Calculated properties

| Crystal | Symmetry | Method | Result |
|---|---|---|---|
| CuKTe | P6_3/mmc, no. 194 | r²SCAN+rVV10 | density 4.56 g/cm³; energy above competing phases 2 meV/atom; cohesive energy 3.21 eV/atom |
| RbCdCl3 | Pnma | r²SCAN+rVV10 | density 3.80 g/cm³; energy above competing phases -26 meV/atom; cohesive energy 3.05 eV/atom |
| YSbSe3 | Pnma, no. 62 | r2SCAN | density 5.55 g/cm³; energy above competing phases 69 meV/atom; cohesive energy 4.02 eV/atom |
| chalcopyrite BeGeAs2 | - | optB86b-vdW | density 4.83 g/cm³; energy above competing phases -55 meV/atom |
| Ga2Rh5Ge | Pbam, no. 55 | r2SCAN | density 10.93 g/cm³; energy above competing phases -26 meV/atom; cohesive energy 5.14 eV/atom; states at Fermi level 0.45 per eV per atom |
| Sr6Nb2O11 | P1 | r2SCAN | density 5.03 g/cm³; energy above competing phases -7 meV/atom; cohesive energy 6.03 eV/atom |
| Nb48Si15As | P1, no. 1 | r2SCAN | density 7.55 g/cm³; energy above competing phases 8 meV/atom; cohesive energy 6.45 eV/atom; states at Fermi level 0.60 per eV per atom |
| Be26BiSe27 | F-43m, no. 216 | HSEsol | density 4.57 g/cm³; energy above competing phases 83 meV/atom |